Crystal  Space group  Method  Energy relative to the P41212 phase [meV/atom]
fluorite-type SiO2  Fm-3m  PBEsol  1121